compound & space group & theory & remark & result \\
\hline
Ta$_{3}$HoO$_{9}$ & P2$_{1}$/m & G0W0 with the Bethe-Salpeter equation (from r2SCAN) & estimated for the indirect exciton, with the direct one at 4.73 eV; 4f levels left out & theoretical optical gap E$_{opt}$ from G_0W_0 plus the Bethe-Salpeter equation 4.61 eV \\
Ti$_{9}$MgSc$_{8}$B$_{36}$(01-15) surface & R-3m & DFT-r2SCAN & - & surface energy σ 3.24 J/m² \\